Simulation summary

compound	space group	case	theory	remark	result
double perovskite Ca<sub>2</sub>FeSbO<sub>6</sub>	-	-	r2SCAN meta-GGA	not the ground state	max. atomic spin moment m<sub>s</sub> 4.070 μ_B
RbAgH<sub>2</sub>Br<sub>4</sub> (010)	I222, orthorhombic	slab thickness = 12.1 Å	TPSS	-	ionization potential (IP) 5.96 eV
Sc4FeBi	C2/c	-	r2SCAN meta-GGA	-	cell volume per atom 22.9 Å^3/atom
HgN2	C2/m	(010) surface, 8.7 Å film	HSE03	-	calculated direct band gap 2.259 eV
K<sub>2</sub>Au<sub>4</sub>AsPSe<sub>8</sub>	P222, orthorhombic	-	PBE0	doubtful: it includes the strain energy of another functional's geometry	ΔE<sub>mix</sub> vs. I222 KAu<sub>2</sub>PSe<sub>4</sub> and I222 KAu<sub>2</sub>AsSe<sub>4</sub> 0.164 meV atom⁻¹
Mn-Co-Pt-Ga compound MnCoPtGa	-	thin (110)-oriented layer, ca. 8 Å thick, outermost cobalt exchanged for iridium	GGA-PBEsol	-	WF 4.96 eV
Ti<sub>2</sub>NbMoC<sub>4</sub> (titanium niobium molybdenum carbide)	R-3m, rhombohedral	(11-20) surface, slab thickness = 7.7 Å	GGA-PBEsol	-	E<sub>surf</sub> 3.45 J m-2
PdCo<sub>3</sub>SiGe<sub>3</sub> (010)	Cm, monoclinic	slab thickness = 3.6 Å	HSE06 hybrid DFT	doubtful: it includes the strain energy of another functional's geometry	E<sub>surf</sub> 1.46 J m-2
SrLa3Zn2	P4/mmm	Cu substituting for Zn, 1 in 8	HSEsol	doubtful: the run may have ended in a false, metastable or unconverged electronic or spin state	spin polarization near the Fermi level 9.56 %; net spin magnetic moment per cell 4.306 μ_B; max. atomic spin moment m<sub>s</sub> 0.193 μ_B
boron carbide (B<sub>13</sub>C<sub>2</sub>)	-	N<sub>B</sub> (next to 6 B), 1.92% N doping	DFT-LDA	-	DOS within ~0.4 eV of E<sub>F</sub> 0.143 states/eV per atom
Mg6Y2Zr	P6/mmm	neutral H interstitial, 27-atom cell, from the pure elements	r2SCAN meta-GGA	-	formation energy -0.70 eV
imiterite Ag<sub>2</sub>HgS<sub>2</sub> (010)	-	slab thickness = 11.8 Å	PBEsol+D3(BJ)	-	ionization potential (IP) 5.25 eV
MgPtAs (magnesium platinum arsenide)	F-43m, cubic	(110) surface, slab thickness = 8.6 Å	GGA-PBEsol	-	DOS within ~0.2 eV of E<sub>F</sub> 0.398 states/eV per atom
CsK<sub>3</sub>Te<sub>2</sub>Cl<sub>8</sub>I<sub>4</sub>	P-4m2, tetragonal	-	WC	-	formation enthalpy -1.17 eV atom⁻¹
Pd-Ni compound Pd<sub>2</sub>Ni	I4/mmm, tetragonal	-	r2SCAN meta-GGA	-	DOS within ~0.4 eV of E<sub>F</sub> 0.972 states/eV per atom; spin polarization near the Fermi level -66.58 %; max. atomic spin moment m<sub>s</sub> 1.089 μ_B
Zn	R-3m, rhombohedral	Cd<sub>Zn</sub> (site 1 of 2), 16.7% Cd doping	HSE06 hybrid DFT	-	DOS within ~0.4 eV of E<sub>F</sub> 0.221 states/eV per atom
RuCo6	R-3	(10-11) surface, 12.4 Å film	GAM	-	DOS within ~0.2 eV of E<sub>F</sub> 1.149 states/eV per atom; spin polarization near the Fermi level -72.98 %; max. atomic spin moment m<sub>s</sub> 2.026 μ_B
Ag-Cu compound Ag<sub>3</sub>Cu<sub>2</sub>	P4mm, tetragonal	Pd<sub>Cu</sub> (site 4 of 4), 1 out of 16	GGA-PBEsol	-	DOS within ~0.4 eV of E<sub>F</sub> 0.289 states/eV per atom
Ta<sub>2</sub>MoW<sub>2</sub>CrN<sub>6</sub>	C2/m, monoclinic	-	r2SCAN meta-GGA	-	calculated energy band gap 0.00 eV
MgZn<sub>2</sub>S<sub>2</sub>Se	Cm, monoclinic	Va<sub>Zn</sub>[0] (next to 2 S and 2 Se), calculated in a cell of 36 atoms	HSE06 hybrid DFT	-	calculated largest E<sub>g</sub> near the Fermi energy 2.352 eV; calculated HOMO-LUMO energy gap ΔE<sub>HL</sub> 0.157 eV; net spin magnetic moment per cell 2 μ_B; max. atomic spin moment m<sub>s</sub> 0.448 μ_B
Mg4In3Ga2	C2/m	-	GGA-PBEsol	-	calculated energy band gap 0.00 eV
TaNb<sub>5</sub>C<sub>3</sub>Se<sub>6</sub>	Cm, monoclinic	-	r2SCAN-L	-	DOS within ~0.4 eV of E<sub>F</sub> 0.260 states/eV per atom
MgAl<sub>2</sub>O<sub>4</sub> (magnesium aluminum oxide)	Cmcm, orthorhombic	Ge<sub>Mg</sub>, 1 out of 6	vdW-DF-cx	doubtful: it includes the strain energy of another functional's geometry	energy of substitution 5.04 eV
FeSeS (001)	P2<sub>1</sub>3, cubic	slab thickness = 13.8 Å	TASK	-	ionization potential (IP) 4.85 eV